Simulation summary

DFT-r2SCAN gives CaFe2ScN3 (P42/mmc, tetragonal) a V/N of 13.3 Å^3/atom.
r2SCAN+U predicts that YCuCdAs2 (P3m1) has a V/N of 21.7 Å^3/atom.
DFT-r2SCAN gives MgSe (Pnma) a V/N of 26.9 Å^3/atom.
r2SCAN+rVV10 gives Ta2Ni5Ir2Se (P4/nmm) (no spin) a V/N of 14.0 Å^3/atom.
r2SCAN+U gives TiV2O4 (Cm, monoclinic) a V/N of 11.1 Å^3/atom.
r2SCAN+rVV10 predicts that Ag2BiIO6 (P-1, triclinic) has a V/N of 13.8 Å^3/atom.
DFT-r2SCAN predicts that TlInO2 (I-42d, tetragonal) has a V/N of 18.9 Å^3/atom.
r2SCAN+U predicts that Cu4CoSc2AlF24 (P2/m) has a V/N of 16.4 Å^3/atom.
DFT-r2SCAN predicts that CaPdZn (Pnma, orthorhombic) has a V/N of 19.9 Å^3/atom.
DFT-r2SCAN gives CuV2Se4 (Fd-3m, cubic) a V/N of 20.1 Å^3/atom.
r2SCAN+rVV10 gives Zr2Fe3Os (P63/mmc, hexagonal) a V/N of 15.2 Å^3/atom.
r2SCAN+rVV10 gives Cu3Zn2O5 (C2/m) a V/N of 9.8 Å^3/atom.
DFT-r2SCAN predicts that Sr2TmRuO6 (P21/c, monoclinic) has a V/N of 13.4 Å^3/atom.
DFT-r2SCAN gives ReMn3Al2Ge2 (P-4m2, tetragonal) a V/N of 14.0 Å^3/atom.
DFT-r2SCAN gives Ca3(O3)(SeO3)3 (P1) a V/N of 15.4 Å^3/atom.
DFT-r2SCAN gives antiperovskite Co3CuN a V/N of 10.3 Å^3/atom.
r2SCAN+D4 gives Ag2Bi4Se7 (R-3m, rhombohedral) a V/N of 26.7 Å^3/atom.
DFT-r2SCAN predicts that ThFeSi (I41md) has a V/N of 20.3 Å^3/atom.
DFT-r2SCAN gives Pd7Pt6Cu19 (P4/mmm, tetragonal) a V/N of 13.0 Å^3/atom.
DFT-r2SCAN gives Ni9Sn (P4/mmm) a V/N of 11.3 Å^3/atom.
DFT-r2SCAN gives ordered CoSn0.5Ge0.5 (P-6m2, hexagonal) a V/N of 15.1 Å^3/atom.
r2SCAN+U+rVV10 predicts that TiW2O7 (Pc, monoclinic) has a V/N of 11.7 Å^3/atom.
r2SCAN+rVV10 gives FeP3N6 (Ibam, orthorhombic) a V/N of 10.5 Å^3/atom.
DFT-r2SCAN predicts that ZnSiO2 (P-6m2, hexagonal) has a V/N of 15.3 Å^3/atom.